First-principles data

When the (100) facet of BiPt₂Y₂ in P4/mbm (d_slab = 15.8 Å) is calculated with HSE03+SOC, the electron work function is 3.26 eV. We ran LDA on the (112̄0) facet of AlInSc in P6̄m2 (d_slab = 11.6 Å) and found that its electron work function is 4.40 eV. We ran r²SCAN on the (110) facet of Pt₈Zr in I4/mmm (d_slab = 11.9 Å) and found that its electron work function is 5.40 eV. We ran vdW-DF2 on the (100) facet of PdLaSi in I4₁md (d_slab = 8.5 Å) and found that its electron work function is 3.08 eV.